DFT results

Formula	Space group	System	Method	Result
CdHgS2	P-4m2	(1 0 0) surface, d_slab = 10.4 Å	HISS	calculated smallest direct gap 2.183 eV
Ba2UZnO6	Fm-3m	-	DFT (r2SCAN)	calculated widest gap near the Fermi level 1.934 eV; calculated gap between filled and empty levels 1.934 eV